* MnFeInGa (Pmmm): HSE density of states within about 0.4 eV of the Fermi level 0.290 states/eV per atom, spin polarisation near the Fermi level -4.81 %, largest spin moment on one atom 4.183 μB
* Ga2B5N6P (#160): GGA-PBEsol density of states within about 0.4 eV of the Fermi level 0.049 states/eV per atom, shear modulus (Hill average) 152.2 GPa, Young's modulus (Hill average) 379.6 GPa, elastic constant C11 427.0 GPa, elastic constant C12 145.9 GPa, elastic constant C13 116.5 GPa